{"formula": "MgO", "sg": "Fm-3m", "case": "Ti on Mg's site next to a vacancy of O, charge 0, spin 1, about C4v symmetry, nucleus: Ti with 5 O at 2.14 to 2.27 Å, part of the defect and with the most spin", "xc": "HSE06", "remark": "transition-metal guests' couplings missed their lab check; the orbital term is left out, and may be large", "⁴⁷Ti anisotropic hyperfine coupling b (A∥ = a + 2b) [MHz]": -7.34}
{"formula": "HZO", "sg": "No. 7", "case": "scandium–titanium complex (Sc_{Hf}–Ti_{Hf}), polar orthorhombic phase, Hf and Zr in alternate (001) planes, charge 0, spin 1/2, about C1 symmetry, nucleus: Ti with 7 O at 1.86 to 2.34 Å, part of the defect, 2.16 Å from the atom with the most spin", "xc": "PBEsol on HSE06 geometries", "remark": "transition-metal guests' couplings missed their lab check; a lower, rearranged state exists; the orbital term is left out, and may be large", "⁴⁷Ti anisotropic hyperfine coupling b (A∥ = a + 2b) [MHz]": -0.11}
{"formula": "wurtzite AlN", "sg": "P63mc", "case": "Sc on Al's site next to Ti on Al's site, charge 0, spin 1/2, about Cs symmetry, nucleus: Ti with 4 N at 1.96 to 2.04 Å, part of the defect and with the most spin", "xc": "HSE06", "remark": "transition-metal guests' couplings missed their lab check; the orbital term is left out, and may be large", "⁴⁷Ti anisotropic hyperfine coupling b (A∥ = a + 2b) [MHz]": 13.3}
{"formula": "hafnium silicate", "sg": "No. 141", "case": "aluminum–titanium complex (Al_{Si}–Ti_{Hf}), charge +2, spin 3/2, about C1 symmetry, nucleus: Ti with 7 O at 1.93 to 2.30 Å, part of the defect, 4.64 Å from the atom with the most spin", "xc": "r2SCAN on HSE06 geometries", "remark": "transition-metal guests' couplings missed their lab check; the orbital term is left out, and may be large; in a test radical the isotropic part was over 25% off the all-electron value", "⁴⁷Ti anisotropic hyperfine coupling b (A∥ = a + 2b) [MHz]": 0.06}